Calculated properties

Task: estimate the r²SCAN result for HfOs (space group Pm-3m).
Answer: bulk modulus 236 GPa

Task: estimate the r²SCAN result for Ba2O(O2) (space group C2/m, No. 12).
Answer: formation energy -2.35 eV/atom

Task: estimate the r2SCAN+rVV10 result for BaHfSeS2 (space group Pnma, No. 62).
Answer: density 6.02 g/cm³, energy above competing phases 20 meV/atom and cohesive energy 5.63 eV/atom

When LiFe6Ge4 (monoclinic, C2/m) is measured, the density is 7.1 g/cm³ (directly measured, not X-ray density).
Task: estimate the r²SCAN result for LiFe6Ge4 (space group R-3m, No. 166).
Answer: density 7.27 g/cm³, energy above competing phases 0 meV/atom, cohesive energy 4.21 eV/atom and states at Fermi level 0.34 per eV per atom

Task: estimate the r²SCAN result for Cs2NiO3 (space group Cmcm, No. 63).
Answer: formation energy -1.21 eV/atom

Task: estimate the r2SCAN+U result for LaMoO3 (space group R-3c, No. 167).
Answer: computed band gap 3.01 eV

Task: estimate the r²SCAN result for ZrTiVMn3 (space group P4mm, No. 99).
Answer: bulk modulus 75 GPa

Q: What does r2SCAN+rVV10 give for the (0001) surface of Rb2HfW3O12 (space group R-3m)?
A: The surface energy is 1.39 J/m2.

Task: estimate the r2SCAN+rVV10 result for BaIn2BiSb (space group P2/m, No. 10).
Answer: formation energy -0.59 eV/atom

Task: estimate the r²SCAN result for Ca3TiRh4Sn12 (space group P42/mcm, No. 132).
Answer: formation energy -0.48 eV/atom

Q: What does r²SCAN give for Ni8Pd (space group I4/mmm, No. 139)?
A: The formation energy is 0.02 eV/atom.

Task: estimate the r²SCAN result for KBa5Hf4OsTcO18 (space group P2/m).
Answer: shear modulus 106 GPa and Young's modulus 264 GPa

Task: estimate the r²SCAN result for Co2In2Si3 (space group R-3m, No. 166).
Answer: volume 16.2 Å³/atom

Task: estimate the r²SCAN result for Sc2TaOs5B2 (space group P4/mbm) (plane: (0 0 1), along: 1 0 0).
Answer: ideal shear strength of the (001) planes along a 21.2 GPa and shear strain at the peak stress 18 %

Q: What does AMSET (on r2SCAN's bands) give for CdZn2TeSe2 (space group Cc) (light: lamp, lifetime: 1, gap: HSE06, bands: semilocal)?
A: The mobility of electrons in the cell is 534.6 cm²/(V s) and the mobility of holes in the cell is 42.7 cm²/(V s).

Task: estimate the r²SCAN result for CaMg5Bi3 (space group P2/m, No. 10).
Answer: volume 28.8 Å³/atom